First-principles data

Calculations on YPt₂O₄ (space group I4₁/a) with r2SCAN meta-GGA yield a volume-normalised absorption cross-section of a small spherical particle in water over 400–700 nm of 9.2 μm²/μm³ and a volume-normalised absorption cross-section of a small spherical particle in water over 700–1350 nm of 22 μm²/μm³. With r2SCAN meta-GGA, we obtain for Sc2Au4ZnAl (space group R-3m) an average QTAIM charge of Sc of 1.67 e, an average QTAIM charge of Au of -1.30 e, an average QTAIM charge of Zn of 0.36 e and an average QTAIM charge of Al of 1.52 e. With r2SCAN+U, we obtain for congolite (iron chlorine boracite) a Cl 3p PDOS per atom integrated over occupied states of 5.6 and a VBM-referenced center of mass of the occupied Cl 3p partial DOS of -3.47 eV. Calculations on ZnPt₃O₆ (space group Cmmm) with r2SCAN shifted to the HSE06 gap yield a calculated blueshift of the absorption onset from the bandgap of 0.15 eV, a lowest photon energy with direct absorption coefficient α_dir ≥ 10 μm⁻¹ of 1.69 eV and an ideal solar conversion efficiency of a 0.5 micron thick PV cell without phonon-assisted absorption of 28.8 %. With r2SCAN meta-GGA, we obtain for YPtCuGe2 (space group I-4m2) a N_4d(E_F) of Y in states/(eV·Y atom) of 0.50, a N_5d(E_F) of Pt in states/(eV·Pt atom) of 0.26, a N_3d(E_F) of Cu in states/(eV·Cu atom) of 0.13, a N_4s(E_F) of Ge in states/(eV·Ge atom) of 0.040 and a N_4p(E_F) of Ge in states/(eV·Ge atom) of 0.26. Calculations on YAl₄ (space group Imma) with r2SCAN meta-GGA yield a worst-axis ρ_0λ of 30.6 ×10⁻¹⁶ Ω m². Calculations on Cs₂RbCu₂F₇ (space group I4/mmm) with r2SCAN+U yield a ΔE_hull of 31 meV atom⁻¹ and a volumetric mass density of 5.06 g/cm³. With r2SCAN meta-GGA, we obtain for La₂FeAl (space group Cm) a m(Fe) of 1.68 μ_B and a m(Al) of -0.06 μ_B. Calculations on Y₂HfPd₉ (space group P4/mmm) with r2SCAN meta-GGA yield an electronic density of states N(E_F) with SO coupling of 0.25 per eV per atom. With r2SCAN meta-GGA, we obtain for VNi₄Al (space group C2/m) a volume of 11.2 A^3/atom. Calculations on AgMg(CO₃)₂ (space group P-1) with r2SCAN meta-GGA yield a m_e* of 9.60 mₑ. With r2SCAN meta-GGA, we obtain for Nb₃Ru (space group P4/mmm) a real part of the dielectric function at 633 nm of -11 and an imaginary part of the dielectric function at 633 nm of 45.